Computed values

r2SCAN run on Cu15ZnAl4 (P4/mmm) finished: volume per atom = 12 Å^3/atom
r2SCAN+rVV10 run on cubic ordered Cd0.25Zn0.75Te (P-43m), B interstitial (remark: with the framework broken) finished: E_b of one added B atom = -4.11 eV
RPBE run on triclinic Ag7AuPd4 (1-21) surface (P-1) finished: DFT-RPBE adsorption energy E_ad of molecularly adsorbed O2 = -0.21 eV
r2SCAN+rVV10 run on monoclinic Br6GdRb3 (C2) finished: heat of formation = -2.0 eV atom⁻¹
r2SCAN run on TiGeO3 (R-3) finished: theoretical bandgap = 1.3 eV
r2SCAN run on cubic ordered HgSe0.875S0.125 (F-43m) finished: ρ_calc = 7.81 g/cm^3, E_compound − E_competing phases = 11 meV/atom, cohesion energy = 1.77 eV atom⁻¹, density of states at the Fermi level = 0.01 per eV per atom
r2SCAN, Reuss's bound at 300 K run on C15 CaNi2 (Fd-3m) finished: B_R (300 K, r2SCAN) = 93.7 GPa
r2SCAN run on In2SnO5 (Cmcm) finished: net magnetization = 0.0 μB per atom
r2SCAN run on orthorhombic Ag5La3Zn6 (123) surface (Immm) finished: r2SCAN-calculated adsorption energy E_ads for H2O = -0.86 eV, r2SCAN-calculated adsorption energy E_ads for NH3 = -0.94 eV, r²SCAN relative adsorption energy ΔΔE_ads(H2O − NH3) = 0.082 eV
r2SCAN run on triclinic In8P8S8SnZn7 (-341) surface (P1) (remark: may be polar) finished: γ_surf = 0.6 J/m²
PBEsol run on rhombohedral C3Cr2Ti2 (R-3m) (remark: the magnetic order is undecided) finished: net magnetization = 0.0 μB per atom
r2SCAN run on CaMg8Ni4 (I4/mmm) finished: volume per atom = 18 Å^3/atom
r2SCAN+rVV10 run on MgCd3S4 (Pmn21) finished: volume per atom = 24 Å^3/atom
r2SCAN run on tetragonal IrO6Sc2 (110) surface (P42/mnm) finished: γ_surf = 1.0 J/m²
r2SCAN+rVV10 run on tetragonal GeLu4Se3 (I4/mmm) finished: net magnetization = 0.0 μB per atom
r2SCAN+rVV10 run on orthorhombic C2OsY2 (011) surface (Pnma) finished: γ_surf = 1.9 J/m²
the study of adsorption in HSE06 (starting from r2SCAN's structures) run on millerite (NiS) (R3m), (02-21) surface finished: DFT-HSE06 adsorption energy of atomic hydrogen = -0.47 eV, ΔE_ads(CO) at the HSE06 level = -0.917 eV, atomic hydrogen adsorption energy minus CO adsorption energy with the HSE06 hybrid functional = 0.45 eV
optB86b-vdW run on GeSi2As3 (C2/m) finished: theoretical bandgap = 0.6 eV
MS2 run on ζ′-Ag2Ga, H interstitial (remark: in a cell of 18 atoms) finished: E_b of one added H atom = -1.22 eV, lattice volume expansion due to a single hydrogen interstitial = 6.8 Å^3
r2SCAN+rVV10 run on C6H12O (Pc) finished: bulk elastic modulus = 11 GPa
r2SCAN+rVV10 run on tetragonal Ca2HgSe5Zn2 (I-4m2) finished: ρ_calc = 4.75 g/cm^3, E_compound − E_competing phases = 194 meV/atom, cohesion energy = 3.32 eV atom⁻¹
r2SCAN+rVV10 run on HfZr2N (C2221) finished: ρ_calc = 8.71 g/cm^3, E_compound − E_competing phases = 5 meV/atom, cohesion energy = 6.94 eV atom⁻¹, density of states at the Fermi level = 0.34 per eV per atom
r2SCAN+rVV10 run on Mg5Te4S (I-4m2) finished: ρ_calc = 3.57 g/cm^3, E_compound − E_competing phases = 38 meV/atom, cohesion energy = 3.34 eV atom⁻¹
r2SCAN run on tetragonal Co2KSi2 (I4/mmm) finished: average energy of a set of vacancies = 1.65 eV